HSE06 run on InCoTiS3 (space group P2_1/m, monoclinic), neutral In-on-Co antisite (In_Co), 36-atom supercell finished: total magnetic moment per cell = 8 Bohr magnetons, largest single-site spin moment (m_max) = 2.058 Bohr magnetons
r2SCAN+rVV10 run on wolframite NiWO4, In replacing Ni (In_Ni), 1 out of 4 (remark: not the ground state) finished: total magnetic moment per cell = 5 Bohr magnetons, largest single-site spin moment (m_max) = 1.600 Bohr magnetons
r2SCAN run on beta-Li3TaO4, Pd replacing Li (Pd_Li) (site 1 of 3), 1 out of 12 finished: total magnetic moment per cell = 1 Bohr magnetons, largest single-site spin moment (m_max) = 0.729 Bohr magnetons
CAM-B3LYP run on Ga4As3Bi (space group C2), Zn substituting for Ga (next to 2 As and 2 Bi), 1 in 24 finished: total magnetic moment per cell = 1 Bohr magnetons, largest single-site spin moment (m_max) = 0.043 Bohr magnetons
r2SCAN run on MgVO3 (space group Cmcm, orthorhombic), Nb replacing Mg (Nb_Mg), 1 out of 6 finished: total magnetic moment per cell = 9 Bohr magnetons, largest single-site spin moment (m_max) = 1.916 Bohr magnetons
PBEsol run on Ga2SeS, Sb replacing Se (Sb_Se) in a sheet, 1 out of 8 finished: total magnetic moment per cell = 1 Bohr magnetons, largest single-site spin moment (m_max) = 0.184 Bohr magnetons
PBEsol run on Ag2Cu2TiS4 (space group I-42m, tetragonal), P replacing S (P_S), 1 out of 16 (remark: doubtful: the moment doesn't fit the electron count, so bands are partly filled on this k-mesh) finished: total magnetic moment per cell = 0.549 Bohr magnetons, largest single-site spin moment (m_max) = 0.071 Bohr magnetons
r2SCAN run on KNaPH (space group P3m1), Ba substituting for K, 1 in 18 (remark: doubtful) finished: total magnetic moment per cell = 0.440 Bohr magnetons, largest single-site spin moment (m_max) = 0.013 Bohr magnetons
PBEsol run on ramsdellite TiO2 (space group Pnma), Y substituting for Ti, 1 in 8 finished: total magnetic moment per cell = 1 Bohr magnetons, largest single-site spin moment (m_max) = 0.546 Bohr magnetons
PBEsol run on BaNb2O6 (space group Pbam, orthorhombic), Ge replacing O (Ge_O) (site 3 of 3), 8.33% Ge doping (remark: doubtful) finished: total magnetic moment per cell = 0.133 Bohr magnetons, largest single-site spin moment (m_max) = 0.026 Bohr magnetons
PBEsol+SOC run on zinc-blende BeO, N replacing O (N_O), 1 out of 27 finished: total magnetic moment per cell = 0.999 Bohr magnetons, largest single-site spin moment (m_max) = 0.428 Bohr magnetons, max. abs. orbital moment on a single atom = 0.008 Bohr magnetons
LDA run on Rb4AuICl2 (space group P2/m, monoclinic), neutral Au-site vacancy (V_Au), 32-atom supercell (remark: doubtful: the moment doesn't fit the electron count, so bands are partly filled on this k-mesh) finished: total magnetic moment per cell = 0.715 Bohr magnetons, largest single-site spin moment (m_max) = 0.067 Bohr magnetons